Simulation summary

compound	space group	system	method	remark	hole mass (harmonic mean over directions) [m_e]
ClMg$_2$P	R3m	-	PBE+D3	doubtful: the gap is so narrow that the bands may be inverted	0.348
Al$_3$GaN$_4$	P3m1	-	revPBE	-	0.707
GeO$_4$Si	P2$_1$	shear strain of +1.5% between the [001] and [010] directions	PBE	doubtful	2.857
C$_5$Si$_3$Ti$_2$	R3m	uniaxially strained by +1.6% along [1$\bar{1}$00], zero transverse strain	PBEsol	doubtful	1.413